Simulation summary

At the vdW-DF-cx level, C7H5NS5 in P-1 (remark: doubtful: it includes the strain energy of another functional's geometry) shows a formation energy from the elements of 0.14 eV per atom.